sigma-5 (310)[001] symmetric tilt grain boundary in fcc Rh with H impurity (one solute atom per 0.91 nm²) was studied in GGA-PBEsol (remark: the same calculation in r2SCAN missed its lab check), where its solute binding energy at the most stable site relative to an interstitial site in bulk Rh, negative if bound equals -0.34 eV.
Within r²SCAN, interfacial N in the Rh(111)/Ti-TiN(111) coincidence interface (Ti-terminated TiN) (most stable interstitial site, one solute atom per 1.00 nm², matched at 16:13 surface cells, rotated by 13.9°, TiN strained by -0.4% and -0.4%) (remark: not checked against measurements; an idealized interface, with no sites tried inside the TiN) is found to have a solute segregation energy, referenced to an interstitial site in bulk Rh (negative values favour segregation) of -2.04 eV.